Calculated properties

hexagonal Ba-Pd-Cu compound BaPd$_3$Cu$_2$ [P6/mmm]
functional: DFT-r2SCAN
reflectance (450 nm): 58 %
reflectance (550 nm): 55 %
reflectance (633 nm): 55 %
reflectance (650 nm): 55 %

orthorhombic lead cadmium oxide PbCd$_2$O$_4$ [Pbam]
functional: DFT-r2SCAN
mean Bader basin volume (Pb): 13.7 Å³
mean Bader basin volume (Cd): 14.5 Å³
mean Bader basin volume (O): 12.8 Å³

orthorhombic rubidium lithium hafnium sulfide RbLiHfS$_3$ [Cmcm]
functional: DFT-r2SCAN
mean electron mass: 0.58 m_e

rhombohedral Mg-Ta-Rh compound Mg$_3$TaRh$_4$ [R$\bar{3}$m]
functional: DFT-r2SCAN
energy of formation: -0.7 eV/atom

KEuFeO3 [Cmcm]
functional: r2SCAN+U
computed whole band gap of the insulating spin: 3.13 eV

C12H19NO2 [Cc]
functional: r2SCAN+rVV10
mean Bader charge (C): 0.24 e
mean Bader charge (H): 0.05 e
mean Bader charge (O): -1.23 e
mean Bader charge (N): -1.30 e

monoclinic cobalt manganese sulfide Co$_4$MnS$_8$ [C2/m]
functional: DFT-r2SCAN
computed band gap: 0.0 eV

BaTa2O6 [P-31m]
functional: r2SCAN + spin-orbit coupling
valence spin splitting: 0.00 meV
valence spin splitting coefficient α: 0.00 eV Å
conduction spin splitting: 0.00 meV
conduction spin splitting coefficient α: 0.00 eV Å

tetragonal Y$_4$SbTe$_7$ [P$\bar{4}$m2]
functional: r2SCAN+rVV10
unscreened plasma energy of free electrons: 4.93 eV
least unscreened plasma energy over polarisations: 0.16 eV
lowest plasmon: 16.08 eV
sunlight absorbed by an opaque piece: 52 %
daylight through a 10 nm film: 55 %
width of hyperbolic range: 1.26 eV

triclinic Al$_2$MgSi$_6$O$_{16}$ [P1]
functional: DFT-HSE06
computed band gap: 6.4 eV

cubic Al$_4$Sb$_3$As [P$\bar{4}$3m]
functional: r2SCAN+rVV10
band centre from the valence band top (filled shells, As 4s): -11.18 eV
electrons per atom (filled shells, As 4p): 3.8
band centre from the valence band top (filled shells, As 4p): -3.04 eV

Ba2NiCuP2 [P-6m2]
functional: DFT-r2SCAN
unscreened plasma energy of free electrons: 3.09 eV
least unscreened plasma energy over polarisations: 0.35 eV
lowest plasmon: 11.68 eV
sunlight absorbed by an opaque piece: 59 %
daylight through a 10 nm film: 48 %
width of hyperbolic range: 0.34 eV